DFT results

r2SCAN+rVV10 predicts that Ge2SbInTe5 (No. 156) (P3m1 ordering, 10% unlike pairs) has an electronic density of states near the Fermi level (within about 0.4 eV) of 0.307 states/eV per atom and an E − E(P3m1 order, 20% unlike pairs) of 7.596 meV per atom.
PBE predicts that MoWO5 (No. 38) has an electronic density of states near the Fermi level (within about 0.4 eV) of 0.326 states/eV per atom.
PBE predicts that Ti2NbMoS8 (C2/m) (+1% biaxial strain in the (100) plane, other dimensions held) has an electronic density of states near the Fermi level (within about 0.4 eV) of 0.477 states/eV per atom.
LAK gives GaAlNSb (No. 7) (uniaxially strained by +1% along [001]) an electronic density of states near the Fermi level (within about 0.4 eV) of 0.066 states/eV per atom.